HCOOH* dissociation to HCOO* and H* on the Ir(211) surface with 1.6 preadsorbed EtCp ligands per nm², lateral cell area: 1.82 nm² by rev-vdW-DF2 (remark: this method missed its lab check on clean surfaces' barriers; the clean surface's cell may differ in width) → energy of the transition state less that on the clean surface, both relative to the gas -0.10 eV
CH3CH2I* dissociation to CH3CHI* and H* on the Mo(110) surface with 2.3 preadsorbed EtCp ligands per nm², lateral cell area: 1.75 nm² by rev-vdW-DF2 (remark: this method missed its lab check on clean surfaces' barriers; the clean surface's value is doubtful; a reactant or product has no intact minimum; the clean surface's cell may differ in width; further bonds break past the saddle) → energy of the transition state less that on the clean surface, both relative to the gas 1.32 eV